Simulation summary

## (101)-oriented α-cristobalite SiO2 with 4.9 single surface silanol groups per square nanometer, etch step (*O)2SiF2 + HCl(g) + NH3(g) → (*O)SiClF2 + *OH + NH3(g) (HCl breaking the Si-O back bond, with NH3 as the proton's relay; once the site has reacted with 1 HF), 1.63 nm² cell
HSE06-D3(BJ)//r2SCAN+rVV10 with a ωB97M-V cluster correction results
remark: r2SCAN+rVV10 missed its lab check on barriers; a higher saddle may lie on the way; a proton is already shared or passed in the adsorbed state; the saddle covers only a later part of the step
activation energy from the adsorbed state: 1.46 eV